Calculated properties

With rVV10, we obtain for the (0001) surface of Ir3Pt (space group P63/mmc) (4.5 Å film) a workfunction of 5.63 eV. With LAK, we obtain for neutral Li on the Si site (LiSi) in Li2 O3 Si1 (space group #36) (48-atom cell) a calculated widest band gap in the vicinity of the Fermi level of 4.518 eV and a calculated energy gap between occupied and unoccupied states of 0.924 eV. Calculations on Ni3 Pd2 (space group #71) with MACE-MPA-0 (machine-learned potential) yield a Voigt–Reuss–Hill shear modulus of 61.65 GPa and a polycrystalline Young's modulus (Hill) of 166.0 GPa. With WC+SOC, we obtain for CsScBr2Cl (space group P4/mmm) a density of electronic states g(E) within roughly 0.4 eV on either side of the Fermi level of 0.524 states/eV per atom.